Computed values

1. orthorhombic LiGe2N3 (space group Cmc21): r2SCAN meta-GGA strongest infrared line wavenumber 665 1/cm, integrated molar absorption coefficient of the strongest IR band 1053 km/mol, infrared intensity sum 5433 km/mol, highest polar longitudinal optical phonon frequency 957 1/cm
2. perovskite TlCoF3: r2SCAN+U and HSE06 strongest infrared line wavenumber 190 1/cm, integrated molar absorption coefficient of the strongest IR band 658 km/mol, infrared intensity sum 1308 km/mol, highest polar longitudinal optical phonon frequency 446 1/cm
3. NaNdSe2 (space group R-3m): r2SCAN+rVV10 and r2SCAN strongest infrared line wavenumber 141 1/cm, integrated molar absorption coefficient of the strongest IR band 582 km/mol, infrared intensity sum 996 km/mol, highest polar longitudinal optical phonon frequency 218 1/cm
4. Cd3O2S (space group Cc): r2SCAN meta-GGA strongest infrared line wavenumber 349 1/cm, integrated molar absorption coefficient of the strongest IR band 563 km/mol, infrared intensity sum 3103 km/mol, highest polar longitudinal optical phonon frequency 457 1/cm
5. alpha-Na2UO4: r2SCAN meta-GGA strongest infrared line wavenumber 383 1/cm, integrated molar absorption coefficient of the strongest IR band 1432 km/mol, infrared intensity sum 4390 km/mol, highest polar longitudinal optical phonon frequency 795 1/cm
6. Fe-1212 (Sr2YCu2FeO7) (space group Ima2): r2SCAN+U and HSE06 strongest infrared line wavenumber 610 1/cm, integrated molar absorption coefficient of the strongest IR band 967 km/mol, infrared intensity sum 8407 km/mol, highest polar longitudinal optical phonon frequency 708 1/cm
7. rhombohedral CdAl4Sb4S (space group R3m): r2SCAN+rVV10 and r2SCAN strongest infrared line wavenumber 323 1/cm, integrated molar absorption coefficient of the strongest IR band 1317 km/mol, infrared intensity sum 2861 km/mol, highest polar longitudinal optical phonon frequency 456 1/cm
8. Sr2InTiS5 (space group Cmc21): r2SCAN and HSE06 strongest infrared line wavenumber 241 1/cm, integrated molar absorption coefficient of the strongest IR band 483 km/mol, infrared intensity sum 3624 km/mol, highest polar longitudinal optical phonon frequency 389 1/cm
9. tetragonal SmVO4 (space group I41/amd): r2SCAN meta-GGA strongest infrared line wavenumber 790 1/cm, integrated molar absorption coefficient of the strongest IR band 2797 km/mol, infrared intensity sum 5690 km/mol, highest polar longitudinal optical phonon frequency 960 1/cm
10. rhombohedral YInSe3 (space group R3m): r2SCAN+rVV10 and r2SCAN strongest infrared line wavenumber 176 1/cm, integrated molar absorption coefficient of the strongest IR band 625 km/mol, infrared intensity sum 1126 km/mol, highest polar longitudinal optical phonon frequency 266 1/cm
11. cobalt ludwigite (Co3O2(BO3)): r2SCAN+U and HSE06 strongest infrared line wavenumber 1218 1/cm, integrated molar absorption coefficient of the strongest IR band 1702 km/mol, infrared intensity sum 6364 km/mol, highest polar longitudinal optical phonon frequency 1364 1/cm
12. triclinic Ba3SrSi8O8N8 (space group P1): r2SCAN meta-GGA strongest infrared line wavenumber 924 1/cm, integrated molar absorption coefficient of the strongest IR band 3441 km/mol, infrared intensity sum 26015 km/mol, highest polar longitudinal optical phonon frequency 1088 1/cm
13. rhombohedral MgCd4Te5 (space group R3m): r2SCAN+rVV10 and r2SCAN strongest infrared line wavenumber 141 1/cm, integrated molar absorption coefficient of the strongest IR band 351 km/mol, infrared intensity sum 1518 km/mol, highest polar longitudinal optical phonon frequency 277 1/cm
14. hexagonal BaO (space group P63/mmc): r2SCAN+rVV10 and r2SCAN strongest infrared line wavenumber 259 1/cm, integrated molar absorption coefficient of the strongest IR band 799 km/mol, infrared intensity sum 1256 km/mol, highest polar longitudinal optical phonon frequency 431 1/cm [experiment: BaO (Fm-3m): zone-centre LO phonon = 440 cm⁻¹]
15. ABW-type RbAlSiO4: r2SCAN meta-GGA strongest infrared line wavenumber 944 1/cm, integrated molar absorption coefficient of the strongest IR band 885 km/mol, infrared intensity sum 4220 km/mol, highest polar longitudinal optical phonon frequency 1170 1/cm
16. trigonal SrPdWO6 (space group P312): r2SCAN meta-GGA strongest infrared line wavenumber 480 1/cm, integrated molar absorption coefficient of the strongest IR band 5272 km/mol, infrared intensity sum 8266 km/mol, highest polar longitudinal optical phonon frequency 698 1/cm
17. tetragonal GaCrMoO6 (space group P42nm): r2SCAN+U and HSE06 strongest infrared line wavenumber 552 1/cm, integrated molar absorption coefficient of the strongest IR band 2637 km/mol, infrared intensity sum 13714 km/mol, highest polar longitudinal optical phonon frequency 811 1/cm
18. trigonal TlAs2O6 (space group P-31m): r2SCAN meta-GGA strongest infrared line wavenumber 569 1/cm, integrated molar absorption coefficient of the strongest IR band 1390 km/mol, infrared intensity sum 6186 km/mol, highest polar longitudinal optical phonon frequency 747 1/cm
19. rhombohedral SrAl2As2 (space group R-3m): r2SCAN+rVV10 and r2SCAN strongest infrared line wavenumber 283 1/cm, integrated molar absorption coefficient of the strongest IR band 1063 km/mol, infrared intensity sum 1531 km/mol, highest polar longitudinal optical phonon frequency 322 1/cm
20. triclinic Zn3V4(PO4)6 (space group P-1): r2SCAN+U and HSE06 strongest infrared line wavenumber 1154 1/cm, integrated molar absorption coefficient of the strongest IR band 3934 km/mol, infrared intensity sum 34790 km/mol, highest polar longitudinal optical phonon frequency 1257 1/cm
21. cubic Cs2NiFe(CN)6 (space group Fm-3m): r2SCAN and HSE06 strongest infrared line wavenumber 2131 1/cm, integrated molar absorption coefficient of the strongest IR band 3647 km/mol, infrared intensity sum 4723 km/mol, highest polar longitudinal optical phonon frequency 2149 1/cm
22. natisite-type Li2TiSiO5: r2SCAN meta-GGA strongest infrared line wavenumber 904 1/cm, integrated molar absorption coefficient of the strongest IR band 2623 km/mol, infrared intensity sum 7784 km/mol, highest polar longitudinal optical phonon frequency 1054 1/cm
23. monoclinic Ta2VO6 (space group C2/m): r2SCAN+U and HSE06 strongest infrared line wavenumber 605 1/cm, integrated molar absorption coefficient of the strongest IR band 2655 km/mol, infrared intensity sum 8763 km/mol, highest polar longitudinal optical phonon frequency 875 1/cm
24. hexagonal LaZnAl11O19 (space group P63mc): r2SCAN meta-GGA strongest infrared line wavenumber 432 1/cm, integrated molar absorption coefficient of the strongest IR band 3498 km/mol, infrared intensity sum 25053 km/mol, highest polar longitudinal optical phonon frequency 881 1/cm